Calculated properties

r2SCAN gives Ti9ScN9 (space group P-1) a formation energy of -1.90 eV/atom.
r²SCAN+rVV10 predicts that Ti6ON2 (space group P4_2/mnm) has a formation energy of -1.67 eV/atom.
r2SCAN predicts that Sr4Nb4O11N (space group P4/m) (no spin) has a formation energy of -2.98 eV/atom.
r2SCAN predicts that Ta5Ge (space group Cmmm) has a formation energy of -0.12 eV/atom.
r2SCAN gives Ga3Sr3Ge2SbO14 (space group P321) a formation energy of -2.38 eV/atom.
r2SCAN predicts that In2Ir3Zr2 (space group R-3m) has a formation energy of -0.73 eV/atom.
r²SCAN+rVV10 predicts that LaCu3Ge (space group Cmcm) has a formation energy of -0.35 eV/atom.
r²SCAN+rVV10 gives MgHo2Te4 (space group Fd-3m) a formation energy of -1.47 eV/atom.